Ru2PdAl3 [P4/mmm]; r2SCAN; absorption cross section per unit volume of a small sphere in water from 400 to 700 nm 19 μm²/μm³; absorption cross section per unit volume of a small sphere in water from 700 to 1350 nm 9.8 μm²/μm³